First-principles data

tetragonal strontium hafnate, Rb$_{Sr}$ center, 1 in 8 | r2SCAN | substitution energy: 5.04 eV
rhombohedral perovskite potassium niobium oxide, Se$_{Nb}$ center, 1 in 9 | PBEsol | substitution energy: 8.64 eV
In$_{5}$AlP$_{6}$ in C2, Sn$_{P}$ center (site 3 of 3), 1 in 18 | PET-OMat-S (machine-learned potential) | substitution energy: 1.74 eV
CsSbF$_{4}$ (cesium tetrafluoroantimonate(III)) in C2, O$_{F}$ center (1-fold site), 1 in 16 | SevenNet-0 (machine-learned potential) | substitution energy: 2.17 eV
CsRb2Ag3Bi2 in R-3m, Pt substituting for Ag, 1 in 12 | SevenNet-l3i5+D3(BJ) (machine-learned potential) | substitution energy: 0.17 eV
stannite Cu2CdSnSe4 in I-42m, V substituting for Cu, 1 in 8 | r2SCAN+D3(BJ) (remark: doubtful: it includes the strain energy of another functional's geometry) | substitution energy: 0.41 eV
ordered Sn$_{0.4}$Ge$_{0.6}$ in Cm, As$_{Sn}$ center (site 1 of 4), 1 in 12 | r2SCAN | substitution energy: 0.53 eV
Ru$_{3}$CoNi$_{2}$Al$_{6}$ in Amm2, Au$_{Ru}$ center (next to 8 Al, 2 Co, 1 Ni and 3 Ru), 1 in 6 | r2SCAN | substitution energy: 0.86 eV
Hf2Zr2NbS10 in P3m1, I substituting for S (site 4 of 10), 1 in 30 | r2SCAN+D3(BJ) | substitution energy: 0.79 eV
RuBi2O6 in C2/m, S substituting for Bi (8-fold site), 1 in 8 | r2SCAN+rVV10 | substitution energy: 1.53 eV
pyrite platinum pernitride, Zn$_{N}$ center, 1 in 16 | r2SCAN (remark: doubtful) | substitution energy: 4.73 eV
CaMg$_{2}$La in Fm$\bar{3}$m, Sc$_{Ca}$ center, 1 in 8 | SevenNet-0 (machine-learned potential) | substitution energy: 0.25 eV
YSi2 in P6/mmm, Sn substituting for Si, 1 in 16 | N12 (remark: doubtful) | substitution energy: 1.36 eV
V4AlC2 in Cmcm, Se substituting for C, 1 in 12 | GAM (remark: doubtful: it includes the strain energy of another functional's geometry) | substitution energy: 2.56 eV
Ti$_{4}$CrGa$_{3}$ in I4/mmm, Ta$_{Ti}$ center, 1 in 16 | r2SCAN | substitution energy: 0.88 eV
CaB$_{2}$H$_{8}$ in P4$_{2}$/m, Y$_{Ca}$ center, 1 in 4 | r2SCAN+D3(BJ)-ATM (remark: doubtful: it includes the strain energy of another functional's geometry) | substitution energy: 1.48 eV
Ga$_{2}$Te$_{5}$ (digallium pentatelluride) in I4/m, Mo$_{Ga}$ center, 1 in 8 | r2SCAN | substitution energy: 2.61 eV
Y$_{5}$Ir$_{3}$ in P6$_{3}$/mcm, Ta$_{Y}$ center (14-fold site), 1 in 20 | r2SCAN+SOC (remark: doubtful: it includes the strain energy of another functional's geometry) | substitution energy: 0.79 eV
Cs$_{4}$HClBr$_{2}$ in P2/m, S$_{Cl}$ center, 1 in 4 | r2SCAN | substitution energy: 3.35 eV
MoN (molybdenum mononitride) in P3m1, Fe$_{Mo}$ center, 1 in 18 | PBEsol | substitution energy: 0.36 eV
La$_{3}$CoBi in R$\bar{3}$m, Ru$_{Co}$ center, 1 in 7 | PBEsol | substitution energy: -0.03 eV
SrI2 in Pbca, Te substituting for I (3-fold site), 1 in 16 | r2SCAN+D3(BJ) | substitution energy: 2.33 eV
Sc$_{2}$CrC$_{2}$ in C2/m, Mn$_{Cr}$ center, 1 in 6 | SevenNet-0 (machine-learned potential) | substitution energy: 0.05 eV
Zr8In2C3N3 in P-3m1, Hf substituting for Zr (next to 6 C), 1 in 24 | r2SCAN | substitution energy: -0.11 eV
La6SbBi5 in C2/m, As substituting for Bi (site 1 of 3), 1 in 15 | SG4 (remark: doubtful: it includes the strain energy of another functional's geometry) | substitution energy: -0.70 eV
ordered Hg$_{0.6}$Zn$_{0.4}$Te in C2, Ag$_{Hg}$ center (site 2 of 2), 1 in 9 | HSE06 (remark: doubtful: it includes the strain energy of another functional's geometry) | substitution energy: 0.83 eV
K2NiF4-type distrontium ruthenate, Re$_{Ru}$ center, 1 in 5 | SevenNet-l3i5 (machine-learned potential) | substitution energy: -1.98 eV
Ag4CdGe2S7 in Cc, Pd substituting for Ag (site 4 of 4), 1 in 8 | PET-OMat-S (machine-learned potential) | substitution energy: 0.66 eV
Pt$_{2}$CuAl in P4/mmm, Sn$_{Cu}$ center, 1 in 8 | r2SCAN+D3(BJ) | substitution energy: 0.65 eV
Sb$_{2}$Se$_{2}$Te in R3m, Ga$_{Sb}$ center (next to 6 Se), 1 in 14 | PET-OMAD-S (machine-learned potential) (remark: doubtful: it includes the strain energy of another functional's geometry) | substitution energy: -0.20 eV
Cr3Si-type Ti$_{3}$Pt, Ag$_{Ti}$ center, 1 in 24 | r2SCAN | substitution energy: 0.96 eV
ordered BeSe$_{0.25}$Te$_{0.75}$ in P$\bar{4}$m2, P$_{Te}$ center (site 1 of 2), 1 in 24 | MS1 (remark: doubtful: it includes the strain energy of another functional's geometry) | substitution energy: 1.03 eV